the aqueous equilibrium [Sc(H3SiO4)(H2O)5]²⁺ ⇌ [Sc(H3SiO4)(OH)(H2O)4]⁺ + H⁺ (ligand, in any protonation state: silicate) was studied in LC-ωPBE-D3(BJ)/SMD//B3LYP-D4 with no outer waters and a literature proton hydration energy (remark: the same calculation in ωB97M-V/SMD missed its lab check; the method's mean absolute error on like measurements is 4.1 log units; a structure keeps a stray imaginary mode), where its −log₁₀ Ka (T = 25 °C) equals 4.9.
the aqueous equilibrium [Ge(H3SiO4)2(OH)2] + 2 H2O ⇌ [Ge(H3SiO4)2(OH)3(H2O)]⁻ + H⁺ (ligand, in any protonation state: silicate) was studied in PBE0-D3(BJ)/SMD//B3LYP-D4 with 12 explicit outer waters (remark: the same calculation in ωB97M-V/SMD missed its lab check; the method's mean absolute error on like measurements is 2.2 log units), where its −log₁₀ Ka (T = 25 °C) equals 7.3.